| crystal | case | theory | remark | energy of reaction to the separated products [eV] | energy of reaction to the adsorbed products (desorption not included) [eV] | energy required to desorb the gaseous product [eV] |
|---|---|---|---|---|---|---|
| H-covered GaN(0001), with one Mg atom in the nearest like top site that isn't bonded to the site | reaction H* + H* → H2(g) (recombinative desorption) at two neighbouring top atoms (Ga-H and Ga-H), H on 3 of every 4 surface atoms, 1.05 nm² slab cell | rev-vdW-DF2//r2SCAN+rVV10 | not checked against measurements; other bonds change too; the surface rearranged as it relaxed | 0.23 | 0.09 | 0.14 |